DFT results

Within LAK on r²SCAN geometries, a Ga atom (bonded to 5 O; 3.43 Å from the defect) at interstitial H (charge -1; as H on metal; nearest metals Ga at 1.7 Å, In at 2.3 Å, Ga at 2.5 Å, Ga at 2.6 Å and Zn at 3.1 Å) in amorphous phase of InGaZnO$_{4}$ (270 K/ps quench) (remark: such values missed their lab check; a learned potential made the glass; usually not the lowest form at this charge) is found to have a quadrupole interaction constant C_Q of the ⁷¹Ga nucleus of 22.9 MHz.